Computed values

Task: estimate the RPBE//rev-vdW-DF2 result for the reaction Mo((CH3)3CN)2(N(CH3)2)2* → Mo((CH3)3CN)2(CH3NCH2)(N(CH3)2)* + H* on Si-terminated tetragonal MoSi2(112) (remark: the surface itself rearranges; the barrier may be far too high, as the path may not begin at the reactant's lowest pose).
Answer: activation barrier from the adsorbed reactant 2.11 eV and energy of the transition state relative to the gas-phase reactant 2.05 eV

Q: What does HSE06 on r2SCAN+rVV10 geometries give for h-BN-like Al0.75Sc0.25N with 8.33% Ga substitution on the cation sublattice, layers constrained to be planar (epitaxially strained to the (0001) plane of the wurtzite phase at 0% biaxial strain, single Al32Sc12Ga4N48 SQS) (remark: not checked against measurements)?
A: The highest filled level relative to the wurtzite film's (aligned at the anions) is 1.44 eV and the lowest empty level relative to the wurtzite film's (aligned at the anions) is -0.46 eV.